DFT results

Calculations on an In atom (bonded to 6 O; to 5 O without the defect; 3.71 Å from the defect) at an O vacancy holding one H (charge -1; as H on metal; the missing O was bonded to 2 In and 1 Ga; nearest metals In at 2.0 Å, Ga at 2.2 Å, In at 2.3 Å, In at 3.4 Å and Ga at 3.6 Å) in amorphous In-Ga-Zn oxide (In:Ga:Zn = 3:1:1) with DFT (r2SCAN) (remark: not checked against measurements; a learned potential made the glass; metals trap two of the electrons, and in HSE06 such forms are almost never as stable as charge +1; without the cell's charged background, about 0.2 eV higher per unit of positive charge; with the core hole its sign may differ) yield an initial-state contribution to the In 1s binding energy shift from the average over In atoms in the defect-free film of -0.10 eV and a defect-induced initial-state shift in the In 1s binding energy of the same atom of -0.26 eV.
Calculations on an In atom (bonded to 7 O; to 6 O without the defect; 3.50 Å from the defect) at interstitial H (charge -1; as a hydroxyl; nearest metals In at 2.5 Å, Ga at 2.7 Å, In at 2.8 Å, In at 2.8 Å and Ga at 2.9 Å) in amorphous oxide of In and Ga in the atomic ratio 2:1 with DFT (r2SCAN) (remark: not checked against measurements; a learned potential made the glass; it may ionize in a larger cell; metals trap two of the electrons, and in HSE06 such forms are almost never as stable as charge +1; includes a lasting rearrangement of the glass; without the cell's charged background, about 0.2 eV higher per unit of positive charge; with the core hole its sign may differ) yield an initial-state contribution to the In 1s binding energy shift from the average over In atoms in the defect-free film of -0.16 eV and a defect-induced initial-state shift in the In 1s binding energy of the same atom of -0.19 eV.
Calculations on an In atom (with a share of the trapped electrons; neighbours O at 2.13, 2.18 and 2.23 Å; H at 2.41 Å; nearest metal Zn at 2.83 Å; 1.41 Å from the defect) at an O vacancy with one H 2.8 Å away (charge -1; as H on metal; the missing O was bonded to 3 In; the metals nearest to the vacant site are In at 1.4 Å, Zn at 2.0 Å, Zn at 2.4 Å, In at 2.5 Å and Zn at 3.2 Å) in amorphous In-Zn oxide (In:Zn = 2:1) with DFT (r2SCAN) (remark: not checked against measurements; a learned potential made the glass; the structure isn't a minimum in HSE06; it may ionize in a larger cell; metals trap two of the electrons, and in HSE06 such forms are almost never as stable as charge +1; without the cell's charged background, about 0.2 eV higher per unit of positive charge; with the core hole its sign may differ) yield an initial-state contribution to the In 1s binding energy shift from the average over In atoms in the defect-free film of 0.53 eV and a defect-induced initial-state shift in the In 1s binding energy of the same atom of 0.62 eV.
Calculations on an In atom (neighbours O at 2.05, 2.07, 2.09 and 2.11 Å; nearest metal Zn at 2.83 Å; 2.69 Å from the defect) at interstitial H (charge +1; as a hydroxyl; nearest metals Ga at 2.3 Å, In at 2.6 Å, In at 2.7 Å, In at 2.9 Å and In at 2.9 Å) in amorphous mixed oxide of indium, gallium and zinc in the atomic proportions 2:3:1 with DFT (r2SCAN) (remark: not checked against measurements; a learned potential made the glass; without the cell's charged background, about 0.2 eV higher per unit of positive charge; with the core hole its sign may differ) yield an initial-state contribution to the In 1s binding energy shift from the average over In atoms in the defect-free film of 0.11 eV and a defect-induced initial-state shift in the In 1s binding energy of the same atom of 0.16 eV.
With DFT (r2SCAN), we obtain for an In atom (bonded to 6 O; 3.85 Å from the defect) at an O vacancy (charge +2; the missing O was bonded to 2 In and 1 Zn; nearest metals In at 2.3 Å, In at 2.5 Å, Zn at 2.8 Å, Ga at 2.9 Å and Ga at 3.0 Å) in amorphous mixed oxide of indium, gallium and zinc in the atomic proportions 2:1:3 (remark: not checked against measurements; a learned potential made the glass; without the cell's charged background, about 0.2 eV higher per unit of positive charge; with the core hole its sign may differ) an initial-state contribution to the In 1s binding energy shift from the average over In atoms in the defect-free film of -0.13 eV and a defect-induced initial-state shift in the In 1s binding energy of the same atom of -0.37 eV.
With DFT (r2SCAN), we obtain for an In atom (bonded to 6 O; 3.40 Å from the defect) at interstitial H (charge -1; as H on metal; nearest metals In at 1.9 Å, In at 2.0 Å, In at 2.8 Å, Zn at 3.0 Å and In at 3.2 Å) in amorphous oxide of In and Zn in the atomic ratio 5:1 (remark: not checked against measurements; a learned potential made the glass; usually not the lowest form at this charge; includes a lasting rearrangement of the glass; without the cell's charged background, about 0.2 eV higher per unit of positive charge; with the core hole its sign may differ) an initial-state contribution to the In 1s binding energy shift from the average over In atoms in the defect-free film of -0.42 eV and a defect-induced initial-state shift in the In 1s binding energy of the same atom of -0.04 eV.
Calculations on an In atom (bonded to 6 O; 3.58 Å from the defect) at an O vacancy with one H 3.0 Å away (charge -1; as H on metal; the missing O was bonded to 1 In, 1 Ga and 1 Zn; the metals nearest to the vacant site are Zn at 1.6 Å, In at 2.0 Å, Ga at 2.5 Å, Zn at 3.1 Å and Zn at 3.5 Å) in non-crystalline InGaZnO4 formed by cooling at 270 kelvin per picosecond with DFT (r2SCAN) (remark: not checked against measurements; a learned potential made the glass; it may ionize in a larger cell; metals trap two of the electrons, and in HSE06 such forms are almost never as stable as charge +1; includes a lasting rearrangement of the glass; without the cell's charged background, about 0.2 eV higher per unit of positive charge; with the core hole its sign may differ) yield an initial-state contribution to the In 1s binding energy shift from the average over In atoms in the defect-free film of 0.35 eV and a defect-induced initial-state shift in the In 1s binding energy of the same atom of 0.32 eV.
Calculations on an In atom (bonded to 5 O; 2.20 Å from the defect) at an O vacancy (charge +2; the missing O was bonded to 2 In and 2 Zn; nearest metals In at 2.2 Å, Zn at 2.2 Å, In at 2.4 Å, Zn at 2.5 Å and Zn at 3.2 Å) in amorphous oxide of In and Zn in the atomic ratio 1:5 with DFT (r2SCAN) (remark: not checked against measurements; a learned potential made the glass; the structure isn't a minimum in HSE06; without the cell's charged background, about 0.2 eV higher per unit of positive charge; with the core hole its sign may differ) yield an initial-state contribution to the In 1s binding energy shift from the average over In atoms in the defect-free film of 0.01 eV and a defect-induced initial-state shift in the In 1s binding energy of the same atom of 0.01 eV.
Calculations on an In atom (bonded to 4 O; 3.12 Å from the defect) at interstitial H (charge -1; as H on metal; nearest metals In at 1.9 Å, In at 2.8 Å, In at 2.8 Å, In at 3.1 Å and In at 3.5 Å) in amorphous In2O3 with DFT (r2SCAN) (remark: not checked against measurements; a learned potential made the glass; usually not the lowest form at this charge; without the cell's charged background, about 0.2 eV higher per unit of positive charge; with the core hole its sign may differ) yield an initial-state contribution to the In 1s binding energy shift from the average over In atoms in the defect-free film of 0.47 eV and a defect-induced initial-state shift in the In 1s binding energy of the same atom of -0.02 eV.
With DFT (r2SCAN), we obtain for an In atom (with a share of the trapped electrons; neighbours O at 2.11, 2.21, 2.30 and 2.38 Å; nearest metal Zn at 2.86 Å; 1.42 Å from the defect) at an O vacancy with one H 4.1 Å away (charge -1; as H on metal; the missing O was bonded to 1 In and 3 Zn; the metals nearest to the vacant site are In at 1.4 Å, Zn at 1.8 Å, Zn at 2.1 Å, Zn at 2.7 Å and Zn at 3.3 Å) in amorphous In-Zn oxide (In:Zn = 1:3) (remark: not checked against measurements; a learned potential made the glass; it may ionize in a larger cell; metals trap two of the electrons, and in HSE06 such forms are almost never as stable as charge +1; without the cell's charged background, about 0.2 eV higher per unit of positive charge; with the core hole its sign may differ) an initial-state contribution to the In 1s binding energy shift from the average over In atoms in the defect-free film of 0.09 eV and a defect-induced initial-state shift in the In 1s binding energy of the same atom of 0.10 eV.
Calculations on an In atom (bonded to 5 O; to 6 O without the defect; 3.22 Å from the defect) at interstitial H (charge +1; as a hydroxyl; nearest metals Ga at 2.4 Å, Ga at 2.5 Å, Ga at 2.9 Å, In at 3.0 Å and Ga at 3.1 Å) in amorphous In-Ga oxide (In:Ga = 1:5) with DFT (r2SCAN) (remark: not checked against measurements; a learned potential made the glass; includes a lasting rearrangement of the glass; without the cell's charged background, about 0.2 eV higher per unit of positive charge; with the core hole its sign may differ) yield an initial-state contribution to the In 1s binding energy shift from the average over In atoms in the defect-free film of 0.14 eV and a defect-induced initial-state shift in the In 1s binding energy of the same atom of 0.09 eV.
Calculations on an In atom (bonded to 5 O; 3.74 Å from the defect) at an O vacancy with one H 3.4 Å away (charge -1; as H on metal; the missing O was bonded to 3 In and 1 Ga; the metals nearest to the vacant site are In at 1.5 Å, In at 2.0 Å, Ga at 2.2 Å, In at 3.3 Å and Ga at 3.6 Å) in amorphous oxide of In and Ga in the atomic ratio 1:1 with DFT (r2SCAN) (remark: not checked against measurements; a learned potential made the glass; metals trap two of the electrons, and in HSE06 such forms are almost never as stable as charge +1; without the cell's charged background, about 0.2 eV higher per unit of positive charge; with the core hole its sign may differ) yield an initial-state contribution to the In 1s binding energy shift from the average over In atoms in the defect-free film of 0.14 eV and a defect-induced initial-state shift in the In 1s binding energy of the same atom of 0.06 eV.
With DFT (r2SCAN), we obtain for an In atom (with a share of the trapped electrons; neighbours O at 2.08, 2.28, 2.34 and 2.40 Å; nearest metal Ga at 2.79 Å; 4.92 Å from the defect) at interstitial H (charge -1; as a hydroxyl; nearest metals Ga at 2.3 Å, Ga at 2.6 Å, Zn at 2.6 Å, Ga at 2.7 Å and In at 2.9 Å) in amorphous mixed oxide of indium, gallium and zinc in the atomic proportions 3:2:1 (remark: not checked against measurements; a learned potential made the glass; it may ionize in a larger cell; metals trap two of the electrons, and in HSE06 such forms are almost never as stable as charge +1; without the cell's charged background, about 0.2 eV higher per unit of positive charge; with the core hole its sign may differ) an initial-state contribution to the In 1s binding energy shift from the average over In atoms in the defect-free film of 0.28 eV and a defect-induced initial-state shift in the In 1s binding energy of the same atom of -0.20 eV.
Calculations on an In atom (with a share of the trapped electrons; neighbours O at 2.07, 2.12 and 2.35 Å; nearest metal Zn at 2.63 Å; 3.38 Å from the defect) at interstitial H (charge -1; as a hydroxyl; nearest metals Zn at 2.4 Å, Zn at 2.5 Å, Zn at 2.6 Å, Zn at 2.8 Å and In at 3.3 Å) in amorphous oxide of In and Zn in the atomic ratio 1:1 with DFT (r2SCAN) (remark: not checked against measurements; a learned potential made the glass; it may ionize in a larger cell; metals trap two of the electrons, and in HSE06 such forms are almost never as stable as charge +1; without the cell's charged background, about 0.2 eV higher per unit of positive charge; with the core hole its sign may differ) yield an initial-state contribution to the In 1s binding energy shift from the average over In atoms in the defect-free film of -0.28 eV and a defect-induced initial-state shift in the In 1s binding energy of the same atom of -0.17 eV.
Calculations on an In atom (bonded to 6 O; 2.54 Å from the defect) at interstitial H (charge +1; as a hydroxyl; nearest metals Zn at 2.2 Å, In at 2.5 Å, Zn at 2.5 Å, In at 2.5 Å and In at 2.6 Å) in amorphous mixed oxide of indium, gallium and zinc in the atomic proportions 5:1:6 with DFT (r2SCAN) (remark: not checked against measurements; a learned potential made the glass; without the cell's charged background, about 0.2 eV higher per unit of positive charge; with the core hole its sign may differ) yield an initial-state contribution to the In 1s binding energy shift from the average over In atoms in the defect-free film of -0.30 eV and a defect-induced initial-state shift in the In 1s binding energy of the same atom of 0.13 eV.
Calculations on an In atom (bonded to 6 O; 2.98 Å from the defect) at interstitial H (charge -1; as H on metal; nearest metals Ga at 1.6 Å, In at 2.3 Å, In at 3.0 Å, Ga at 3.4 Å and In at 3.5 Å) in amorphous oxide of In and Ga in the atomic ratio 3:1 with DFT (r2SCAN) (remark: not checked against measurements; a learned potential made the glass; usually not the lowest form at this charge; includes a lasting rearrangement of the glass; without the cell's charged background, about 0.2 eV higher per unit of positive charge; with the core hole its sign may differ) yield an initial-state contribution to the In 1s binding energy shift from the average over In atoms in the defect-free film of -0.12 eV and a defect-induced initial-state shift in the In 1s binding energy of the same atom of 0.11 eV.
With DFT (r2SCAN), we obtain for an In atom (bonded to 6 O; to 5 O without the defect; 3.99 Å from the defect) at an O vacancy holding one H (charge -1; as H on metal; the missing O was bonded to 3 In and 1 Ga; nearest metals Ga at 1.8 Å, In at 2.2 Å, In at 2.4 Å, In at 2.7 Å and Ga at 2.8 Å) in amorphous oxide of In and Ga in the atomic ratio 1:2 (remark: not checked against measurements; a learned potential made the glass; metals trap two of the electrons, and in HSE06 such forms are almost never as stable as charge +1; includes a lasting rearrangement of the glass; without the cell's charged background, about 0.2 eV higher per unit of positive charge; with the core hole its sign may differ) an initial-state contribution to the In 1s binding energy shift from the average over In atoms in the defect-free film of 0.22 eV and a defect-induced initial-state shift in the In 1s binding energy of the same atom of 0.09 eV.
With DFT (r2SCAN), we obtain for an In atom (bonded to 5 O; to 6 O without the defect; 2.46 Å from the defect) at an O vacancy (charge +2; the missing O was bonded to 4 In; nearest metals In at 2.3 Å, In at 2.4 Å, In at 2.5 Å, In at 2.6 Å and Ga at 3.5 Å) in amorphous mixed oxide of indium, gallium and zinc in the atomic proportions 3:1:2 (remark: not checked against measurements; a learned potential made the glass; without the cell's charged background, about 0.2 eV higher per unit of positive charge; with the core hole its sign may differ) an initial-state contribution to the In 1s binding energy shift from the average over In atoms in the defect-free film of 0.47 eV and a defect-induced initial-state shift in the In 1s binding energy of the same atom of 0.41 eV.
With DFT (r2SCAN), we obtain for an In atom (bonded to 6 O; to 7 O without the defect; 2.59 Å from the defect) at interstitial H (charge -1; as a hydroxyl; nearest metals In at 2.5 Å, In at 2.6 Å, In at 2.6 Å, Ga at 2.7 Å and Zn at 3.0 Å) in amorphous mixed oxide of indium, gallium and zinc in the atomic proportions 5:1:3 (remark: not checked against measurements; a learned potential made the glass; it may ionize in a larger cell; metals trap two of the electrons, and in HSE06 such forms are almost never as stable as charge +1; without the cell's charged background, about 0.2 eV higher per unit of positive charge; with the core hole its sign may differ) an initial-state contribution to the In 1s binding energy shift from the average over In atoms in the defect-free film of 0.23 eV and a defect-induced initial-state shift in the In 1s binding energy of the same atom of 0.14 eV.
With DFT (r2SCAN), we obtain for an In atom (bonded to 5 O; to 6 O without the defect; 2.37 Å from the defect) at an O vacancy holding one H (charge +1; as H on metal; the missing O was bonded to 1 In and 3 Zn; nearest metals Zn at 1.9 Å, Zn at 1.9 Å, In at 2.4 Å, Zn at 2.8 Å and In at 3.0 Å) in amorphous In-Zn oxide (In:Zn = 1:2) (remark: not checked against measurements; a learned potential made the glass; includes a lasting rearrangement of the glass; without the cell's charged background, about 0.2 eV higher per unit of positive charge; with the core hole its sign may differ) an initial-state contribution to the In 1s binding energy shift from the average over In atoms in the defect-free film of 0.13 eV and a defect-induced initial-state shift in the In 1s binding energy of the same atom of 0.11 eV.
With DFT (r2SCAN), we obtain for an In atom (bonded to 6 O; 3.16 Å from the defect) at interstitial H (charge -1; as a hydroxyl; nearest metals In at 2.5 Å, In at 2.7 Å, In at 2.8 Å, In at 3.2 Å and In at 3.3 Å) in amorphous mixed oxide of indium, gallium and zinc in the atomic proportions 4:1:1 (remark: not checked against measurements; a learned potential made the glass; metals trap two of the electrons, and in HSE06 such forms are almost never as stable as charge +1; includes a lasting rearrangement of the glass; without the cell's charged background, about 0.2 eV higher per unit of positive charge; with the core hole its sign may differ) an initial-state contribution to the In 1s binding energy shift from the average over In atoms in the defect-free film of -0.46 eV and a defect-induced initial-state shift in the In 1s binding energy of the same atom of 0.10 eV.
With DFT (r2SCAN), we obtain for an In atom (bonded to 5 O; 3.05 Å from the defect) at an O vacancy with one H 2.2 Å away (charge -1; as H on metal; the missing O was bonded to 1 In, 1 Ga and 2 Zn; the metals nearest to the vacant site are Zn at 1.4 Å, Ga at 1.5 Å, Zn at 2.0 Å, In at 2.4 Å and Zn at 3.4 Å) in amorphous In-Ga-Zn oxide (In:Ga:Zn = 4:2:3) (remark: not checked against measurements; a learned potential made the glass; it may ionize in a larger cell; metals trap two of the electrons, and in HSE06 such forms are almost never as stable as charge +1; without the cell's charged background, about 0.2 eV higher per unit of positive charge; with the core hole its sign may differ) an initial-state contribution to the In 1s binding energy shift from the average over In atoms in the defect-free film of 0.07 eV and a defect-induced initial-state shift in the In 1s binding energy of the same atom of -0.06 eV.
Calculations on an In atom (bonded to 6 O; 2.04 Å from the defect) at an O vacancy (charge +2; the missing O was bonded to 1 In, 2 Ga and 1 Zn; nearest metals In at 2.0 Å, Ga at 2.3 Å, Zn at 2.4 Å, Ga at 2.4 Å and In at 2.7 Å) in amorphous mixed oxide of indium, gallium and zinc in the atomic proportions 1:3:2 with DFT (r2SCAN) (remark: not checked against measurements; a learned potential made the glass; includes a lasting rearrangement of the glass; without the cell's charged background, about 0.2 eV higher per unit of positive charge; with the core hole its sign may differ) yield an initial-state contribution to the In 1s binding energy shift from the average over In atoms in the defect-free film of -0.04 eV and a defect-induced initial-state shift in the In 1s binding energy of the same atom of -0.01 eV.
Calculations on an In atom (bonded to 6 O; 3.14 Å from the defect) at interstitial H (charge -1; as a hydroxyl; nearest metals Zn at 2.6 Å, In at 2.7 Å, In at 3.0 Å, In at 3.1 Å and In at 3.1 Å) in amorphous mixed oxide of indium, gallium and zinc in the atomic proportions 2:1:1 with DFT (r2SCAN) (remark: not checked against measurements; a learned potential made the glass; metals trap two of the electrons, and in HSE06 such forms are almost never as stable as charge +1; includes a lasting rearrangement of the glass; without the cell's charged background, about 0.2 eV higher per unit of positive charge; with the core hole its sign may differ) yield an initial-state contribution to the In 1s binding energy shift from the average over In atoms in the defect-free film of -0.02 eV and a defect-induced initial-state shift in the In 1s binding energy of the same atom of 0.23 eV.
With DFT (r2SCAN), we obtain for an In atom (neighbours O at 2.09, 2.09, 2.12, 2.18, 2.32 and 2.35 Å; nearest metal Ga at 3.03 Å; 2.92 Å from the defect) at interstitial H (charge +1; as a hydroxyl; nearest metals In at 2.8 Å, In at 2.9 Å, In at 2.9 Å, In at 3.0 Å and In at 3.0 Å) in amorphous In-Ga-Zn oxide (In:Ga:Zn = 10:1:1) (remark: not checked against measurements; a learned potential made the glass; includes a lasting rearrangement of the glass; without the cell's charged background, about 0.2 eV higher per unit of positive charge; with the core hole its sign may differ) an initial-state contribution to the In 1s binding energy shift from the average over In atoms in the defect-free film of -0.28 eV and a defect-induced initial-state shift in the In 1s binding energy of the same atom of -0.26 eV.
With DFT (r2SCAN), we obtain for an In atom (bonded to 6 O; 3.70 Å from the defect) at an O vacancy with one H 2.9 Å away (charge -1; as H on metal; the missing O was bonded to 2 Ga and 1 Zn; the metals nearest to the vacant site are In at 2.1 Å, In at 2.1 Å, Zn at 2.2 Å, Zn at 3.3 Å and Ga at 3.4 Å) in amorphous In-Ga-Zn oxide (In:Ga:Zn = 2:1:2) (remark: not checked against measurements; a learned potential made the glass; it may ionize in a larger cell; metals trap two of the electrons, and in HSE06 such forms are almost never as stable as charge +1; includes a lasting rearrangement of the glass; without the cell's charged background, about 0.2 eV higher per unit of positive charge; with the core hole its sign may differ) an initial-state contribution to the In 1s binding energy shift from the average over In atoms in the defect-free film of -0.17 eV and a defect-induced initial-state shift in the In 1s binding energy of the same atom of 0.04 eV.